At the rev-vdW-DF2 level, NH on Si-terminated h-MoSi2(10-11) shows a net Bader charge on the adsorbate of -1.39 e, a work function change on adsorption (one adsorbate per 1.07 nm²) of -0.33 eV and a highest harmonic wavenumber of the adsorbate of 3404 cm-1.

At the CCSD(T)//ωB97X-D3(BJ) level, dissociative electron attachment to gas-phase CF3CH2 yielding CF3CH⁻ + H (parent molecule: 2,2,2-trifluoroethyl radical) (remark: not checked against measurements) shows a thermochemical threshold energy at 0 K of 2.81 eV.

At the r2SCAN+rVV10 level, isolated Mo_ad on Co(0001) with a 1/4 ML N adlayer (remark: not checked against measurements; a lower site may have been missed; the adatom is metastable, as it's lower once it enters or rearranges the surface; it may sink or react before it hops; the added element's arrangement is assumed) shows a hopping diffusion barrier in the easiest direction of 0.534 eV.

At the PBE0-D3(BJ)/SMD//B3LYP-D4 with 12 explicit outer waters level, the loss of H⁺ and H2O from the neutral complex [Zr(C2O4)(OH)2(H2O)3] to form [Zr(C2O4)(OH)3(H2O)]⁻ in water (ligand, in any protonation state: oxalate) (remark: the same calculation in ωB97M-V/SMD missed its lab check; the method's mean absolute error on like measurements is 2.2 log units) shows a pKa at 25 °C of 3.1.

According to detailed balance with unit sticking on rev-vdW-DF2, the BHI2/Mo(321) adsorption system (remark: this method missed its lab check on binding energies; some starts fell apart, so it may be short-lived) has a log10 of the desorption rate constant in s⁻¹ (200 °C) of 2.6, a log10 of the desorption rate constant in s⁻¹ (300 °C) of 5.0 and a log10 of the desorption rate constant in s⁻¹ (400 °C) of 6.7.

According to transition-state theory on ωB97M-V//r2SCAN+rVV10 with a CCSD(T) cluster correction, the reaction Ge2H6(g) + H* → GeH3* + GeH4(g) (exchange with a surface group; the molecule's Ge atom gives one of its own H atoms to the leaving group, and takes the surface's) at a surface Si atom on H-covered Si(001)-2×1, with one C atom just under the site (lateral cell area of 2.36 nm²) (remark: not checked against measurements) has a log10 of the rate constant of crossing the barrier in s⁻¹ (from the adsorbed state, 800 °C) of 5.6 and a log10 of the rate constant of crossing the barrier in s⁻¹ (from the adsorbed state, 1000 °C) of 6.9.

According to HSE06, an Al atom (bonded to 6 O at 1.86 to 2.07 Å; 4.0 Å into the amorphous Al2O3 from the interface) in a stack of Al2O3 on InGa3Zn2O8 (both amorphous) (remark: one small model of the interface) has an intrinsic-atomic-orbital (IAO) charge of Al (ground state) of 1.30 e.

According to scalar-relativistic CCSD(T), an isolated pair of neutral Na and Ca atoms (lowest electronic state found, spin-unrestricted) (remark: unlike r2SCAN's) has a net number of unpaired spins (0.45 Å apart) of 3 and a net number of unpaired spins (0.7 Å apart) of 1.

At the B2GP-PLYP-D3(BJ)//ωB97X-D3(BJ) level, the gas-phase DEA process e⁻ + As(NH2) → As + NH2⁻ (remark: not checked against measurements; a ground state's spin is unsure) shows a thermochemical threshold energy at 0 K of 1.93 eV.

At the a collision-limit estimate on ωB97M-V//PBE0-D3(BJ) with Lindemann falloff level, the gas-phase reaction HCHO → HCO + H (remark: not checked against measurements) shows a log10 of an upper bound on the rate constant in s⁻¹ (300 °C, in 100 Pa of N2) of -22.2.

At the r2SCAN+rVV10 level, rutile-structured TiO2 with 2 indium substituted for titanium and 2 interstitially incorporated lithium per 8 formula units (space group C2, lowest-energy configuration sampled, fully relaxed at zero pressure, a ≤ b in the parent rutile frame) (remark: not checked against measurements) shows a lattice constant a of 4.779 Å, a lattice constant b of 4.843 Å, a lattice constant c of 3.007 Å, a volume per formula unit of 34.74 Å³ and a largest deviation of a cell angle from 90° of 3.4 degrees.

According to r2SCAN, wurtzite GaN containing 41.7 at.% erbium relative to total cations (σ = 0, Ga28Er20N48 SQS (one configuration), homogeneous P reversal, wurtzite → h-BN-like → inverted wurtzite) (remark: the same calculation in r2SCAN+rVV10 missed its lab check; real films switch at far lower fields) has an intrinsic coercive field from the path's steepest slope (forward) of 17.8 MV/cm and an intrinsic coercive field from the path's steepest slope (backward) of 19.9 MV/cm.

At the transition-state theory on HSE06-D3(BJ)//r2SCAN+rVV10 level, tetrakis(dimethylamido)titanium adsorbed on a full inhibitor layer of acetic acid (bound by AcOH + OH* → C2H3O2* + H2O; 4.1 per nm²), less one molecule per cell, on amorphous TiO2 with 4.1 OH per nm² (1.46 nm² cell, gas at 10 Pa) (remark: not checked against measurements; one patch of a glass that a learned potential made; with estimated vibrations) shows a log10 of the equilibrium fractional coverage by the intact molecule, ignoring reactions (250 °C) of -5.9.

According to r2SCAN+SOC + Boltzmann transport with a constant mean free path, cubic ScCu4Sn (No. 216) (relaxed using the r2SCAN functional) (remark: the same calculation in r2SCAN missed its lab check; the lattice has imaginary phonons at 295 K in one or more functionals) has an apparent carrier density from the size of the mean Hall coefficient at 295 K of 2.71 ×10²² cm⁻³ and a Hall mobility at 295 K per nm of mean free path of 1.84 cm²/(V s).

According to r2SCAN+rVV10, a free-standing (112) slab of tetragonal (P42/nmc) Hf0.5Zr0.5O2 with 8 cation layers (orientation referred to a 3.6 Å × 3.6 Å × 5.2 Å cell, cation planes alternately Hf and Zr, 1 surface O per 37 Å² on each face replaced with 2 F apiece) (remark: not checked against measurements; the film left that phase as it relaxed, and what it became depends on the search) has a change from the bulk in the spacing between cation layers 1 and 2 (counted from the surface, mean of both faces) of -17.9 %, a change from the bulk in the spacing between cation layers 2 and 3 (counted from the surface, mean of both faces) of 16.9 %, a change from the bulk in the spacing between cation layers 3 and 4 (counted from the surface, mean of both faces) of -13.5 % and a change from the bulk in the spacing between cation layers 4 and 5 (counted from the surface, mean of both faces) of 14.4 %.

At the r2SCAN+rVV10//rev-vdW-DF2 level, SiHN(CH3)2 adsorbed on C54-TiSi2(111) with Si termination (remark: the same calculation in rev-vdW-DF2 missed its lab check) shows a formation energy (against CH4(g), NH3(g), SiH4(g) and H2(g)) of 1.03 eV.

According to harmonic transition-state theory on RPBE//rev-vdW-DF2, the reaction IrCp(CO)2* + H* → Ir(CO)2* + CpH* on Ir(211) (remark: the saddle is only one stage's, and another may be higher; DFT didn't follow the whole path) has a log10 of the backward rate constant in s⁻¹ (300 °C, per site at unit coverages) of -1.4.

According to transition-state theory with Eckart tunneling on PBE0-D3(BJ)//ωB97X-D3(BJ), the gas-phase conversion of Rh(CH2CHCH2)3 to Rh(CH2CHCH2)2(OOH) via protonolysis by H2O2 with release of CH3CHCH2 (remark: the same calculation in ωB97M-V missed its lab check on rates) has a log10 of the rate constant in cm³ molecule⁻¹ s⁻¹ (100 °C, high-pressure limit) of -20.2, a log10 of the rate constant in cm³ molecule⁻¹ s⁻¹ (200 °C, high-pressure limit) of -19.1, a log10 of the rate constant in cm³ molecule⁻¹ s⁻¹ (300 °C, high-pressure limit) of -18.3 and a log10 of the rate constant in cm³ molecule⁻¹ s⁻¹ (400 °C, high-pressure limit) of -17.7.

At the r2SCAN-D4//ωB97X-D3(BJ) level, the gas-phase ion-pair formation e⁻ + GaH2(OEt) → GaH(OEt)⁺ + H⁻ + e⁻ (remark: not checked against measurements) shows a thermochemical threshold energy at 0 K of 9.56 eV.

At the r2SCAN+rVV10 level, the reaction P=O + HF → P(F)-OH of one molecule with one P=O bond in Si32P4O74 model of phosphosilicate glass with one phosphorus atom per eight silicon atoms (at one 1.45 Å bond picked as typical, with the attacked P bonded to O at 1.45, O at 1.55, O at 1.55 and O at 1.59 Å, and the double bond's O to 1 P, before the molecule comes) (remark: the glass is a bond-switching model) shows a Bader charge of the attacked P of 3.78 e and a Bader charge of the double bond's O of -1.48 e.

According to r2SCAN+rVV10, a surface O atom (bonded to Zn and 2 In, and to Mg of the adsorbate; 1.8 Å below the adsorbate-free surface's top heavy atom) beside reacted MgCp2 (split into C5H5Mg (on O and Zn) and C5H5 (on In)) on clean amorphous InGaZnO4 surface (surface concentration Γ = 0.86 nm⁻²) (remark: one small patch, and a learned potential made the glass; other products may be lower) has a bond length O-Zn of 1.91 Å, a shortest bond length O-In of 2.21 Å, a longest bond length O-In of 2.25 Å and a bond length O-Mg (to the adsorbate) of 2.11 Å.

At the scalar-relativistic r2SCAN level, the Be–Mn pair (neutral atoms, isolated) (lowest state found, classical two-body scattering using the repulsive portion of V(R), COM collision energy) (remark: not checked against measurements) shows a momentum-transfer cross section (at 100 eV) of 1.67 Å², a momentum-transfer cross section (at 300 eV) of 0.888 Å², a momentum-transfer cross section (at 1000 eV) of 0.366 Å² and a momentum-transfer cross section (at 3000 eV) of 0.143 Å².

According to r2SCAN+rVV10, a free-standing (100) slab of tetragonal (P42/nmc) ZrO2 with 8 cation layers (indexed with a = 3.6 Å, b = 3.6 Å, c = 5.2 Å, clean slab biaxially strained by -1.5%) (remark: not checked against measurements; the film left that phase as it relaxed, and what it became depends on the search) has a mean bond length in cation layer 1 (counted from the surface, mean of both faces) of 2.109 Å, a mean bond length in cation layer 2 (counted from the surface, mean of both faces) of 2.139 Å, a mean bond length in cation layer 3 (counted from the surface, mean of both faces) of 2.122 Å and a mean bond length in cation layer 4 (counted from the surface, mean of both faces) of 2.133 Å.

According to LAK on r2SCAN geometries, an O atom (bonded to 3 Zn; 3.22 Å from the defect) at an O vacancy (charge 0; the missing O was bonded to 1 In, 1 Ga and 2 Zn; nearest metals Zn at 1.7 Å, In at 1.7 Å, Ga at 2.0 Å, Zn at 2.4 Å and Zn at 3.5 Å) in amorphous In-Ga-Zn-O (In:Ga:Zn = 2:1:3) (remark: such values missed their lab check; a learned potential made the glass; it may ionize in a larger cell; includes a lasting rearrangement of the glass) has a quadrupole coupling C_Q of ¹⁷O of 2.84 MHz.

At the r2SCAN+rVV10 level, the tetragonal polymorph of ZrO2 (P42/nmc) with silicon replacing 6.25% of the host cations (epitaxial constraint: polar phase (001), biaxial strain +1%, orientation of lowest energy for this phase, 1 SQS, Zr30Si2O64) (remark: the tetragonal cell is distorted, and is tetragonal only on average) shows a density of 5.778 g/cm³ and an effective polar phonon frequency of 237 cm-1.

At the ωB97X-D3(BJ) level, gaseous La(SiH3)3⁻ (doublet, anion of: tris(silyl)lanthanum) shows a shortest La-Si distance (center to ligand) of 2.904 Å, a longest La-Si distance (center to ligand) of 3.079 Å, a smallest Si-La-Si angle of 114 degrees and a largest Si-La-Si angle of 123 degrees.

At the ωB97X-D3(BJ) level, gaseous FeCl2⁺ (sextet, cation of: iron dichloride) shows a Hirshfeld charge on the Fe atom of 0.87 e, a Hirshfeld charge on each Cl atom of 0.07 e, a Hirshfeld spin population on the Fe atom of 4.10 and a Hirshfeld spin population on each Cl atom of 0.45.

At the r2SCAN level, F on O's site in amorphous In-Ga-Zn oxide (In:Ga:Zn = 3:1:1) (at an O site originally bonded to Zn at 2.07 Å, In at 2.12 Å, In at 2.16 Å, In at 2.22 Å, Fermi level at the conduction band minimum, against ½F2 and ½O2) (remark: a learned potential made the glass; not checked against measurements; one site in one model) shows a formation energy (charge +1) of -1.14 eV.

At the r2SCAN+rVV10 level, bis(ethylcyclopentadienyl)ruthenium adsorbed on wurtzite CoO(0001) with 5.7 bridging OH per nm² (a model of cobalt's native oxide) (1.40 nm² cell) shows a change in the cell's dipole moment on adsorption (positive if its positive end points outward) of 0.40 e Å, a zero-point correction to the adsorption energy of 0.01 eV and a harmonic entropy of adsorption (250 °C, 1 bar) of -183 J/(mol K).

At the r2SCAN level, the 13 non-hydroxyl O atoms (those within 4 Å of the defect) at interstitial H (charge +1; as a hydroxyl; nearest metals Ga at 2.4 Å, In at 2.5 Å, Ga at 2.7 Å, Ga at 2.8 Å and In at 3.2 Å) in amorphous In-Ga-Zn oxide (In:Ga:Zn = 2:2:1) (remark: not checked against measurements; a learned potential made the glass; without the cell's charged background, about 0.2 eV higher per unit of positive charge) shows a mean initial-state O 1s binding-energy shift (relative to the same atoms without the defect) of 0.03 eV.

At the ωB97X-D3(BJ) level, the product complex of the gas-phase ligand exchange Ga(C2H5)3 + Si2H6 → GaH(C2H5)2 + CH3CH2SiH2SiH3 (singlet) shows a Ga-C distance (bond that the reaction breaks) of 3.76 Å, a Ga-C Mayer bond order (bond that the reaction breaks) of 0.00, a Si-H distance (bond that the reaction breaks) of 3.02 Å, a Si-H Mayer bond order (bond that the reaction breaks) of 0.00, a Ga-H distance (bond that the reaction forms) of 1.59 Å and a Ga-H Mayer bond order (bond that the reaction forms) of 0.92.

According to RPBE, the (311) twin interface in beta-tin (remark: not checked against measurements; the work of separation may be too high; the cut leaves faces that lie above the crystal's plain ones; may depend on the cell's size; the boundary is a wide layer) has a work of separation of 0.50 J/m².